{"formula": "Cd2GeSiAs4", "sg": "I-42m", "case": "on the lattice of Cd2SnSiAs4", "xc": "hybrid DFT (HSE06)", "calculated bandgap energy [eV]": 0.0}
{"formula": "BaCdAsF", "sg": "P4/nmm, no. 129", "case": "-0.75% uniaxial strain along [001]", "xc": "DFT (PBEsol)", "calculated bandgap energy [eV]": 0.9}